* Cu2MgO4 (space group I41/a), element: Li: r2SCAN average Li intercalation voltage 2.72 V, Li insertion capacity 121 mAh/g
* Li4PrZnSb3 (space group R3m), element: Li: r2SCAN+rVV10 average Li intercalation voltage 0.32 V
* trigonal CaMnTeO6 (space group P312), element: Li: r2SCAN+U average Li intercalation voltage 2.44 V, Li insertion capacity 82 mAh/g
* β-V2O5, element: Li: r2SCAN+rVV10 average Li intercalation voltage 3.28 V, Li insertion capacity 142 mAh/g
* MnFeF8 (space group C2/m), element: Li: r2SCAN+U average Li intercalation voltage 6.68 V, Li insertion capacity 99 mAh/g
* rhombohedral Cu2Ni3O8 (space group R-3m), element: Li: r2SCAN+U average Li intercalation voltage 4.57 V, Li insertion capacity 61 mAh/g
* monoclinic LiTi2V2O6 (space group C2/m), element: Li: r2SCAN average Li intercalation voltage 1.01 V
* orthorhombic Cr3O8 (space group Pnnm), element: Li: r2SCAN+U average Li intercalation voltage 4.73 V, Li insertion capacity 47 mAh/g